DFT-HSE06 predicts that Li3LuBi2 [No. 164] has a cell volume per atom of 22 A^3/atom.
DFT-PBE predicts that KNbF6 [Cmcm] has a density ρ of 1.85 g cm⁻³ and a cohesive energy of 5.03 eV per atom.